Computed values

| Compound | Symmetry | Functional | Result |
|---|---|---|---|
| PbFCl-type NdSeF | - | r²SCAN | rms displacement of Nd along c at 298 K 0.081 Å; √⟨u_⊥c²⟩ of Nd at 298 K 0.071 Å; rms displacement of Se along c at 298 K 0.083 Å; √⟨u_⊥c²⟩ of Se at 298 K 0.077 Å; rms displacement of F along c at 298 K 0.089 Å; √⟨u_⊥c²⟩ of F at 298 K 0.098 Å |
| orthorhombic ErAsTe | Pnma | r²SCAN | rms displacement of Te along the a axis at 298 K 0.081 Å; rms displacement u_rms of Te along [010] at T = 298 K 0.075 Å; rms displacement of Te along c at 298 K 0.081 Å |
| orthorhombic MoCoB | Pnma | r²SCAN | rms displacement of B along the a axis at 298 K 0.067 Å; rms displacement u_rms of B along [010] at T = 298 K 0.061 Å; rms displacement of B along c at 298 K 0.069 Å |
| beta-MgCl2 | P-3m1 | r2SCAN+rVV10 | rms displacement of Mg along c at 298 K 0.150 Å; √⟨u_⊥c²⟩ of Mg at 298 K 0.106 Å; rms displacement of Cl along c at 298 K 0.129 Å; √⟨u_⊥c²⟩ of Cl at 298 K 0.113 Å |